Calculated properties

1. amorphous InGaZnO₄ cooled from the melt at 270 K/ps, O atom (bonded to 1 Ga and 3 Zn; 3.07 Å from the defect) at an O vacancy (charge 0; the missing O was bonded to 2 In and 2 Zn; nearest metals Zn at 1.7 Å, In at 1.9 Å, In at 2.1 Å, Zn at 2.6 Å and Zn at 3.2 Å): LAK on r2SCAN geometries (remark: such values missed their lab check; a learned potential made the glass) ¹⁷O quadrupole coupling C_Q (eQV_zz/h) -1.56 MHz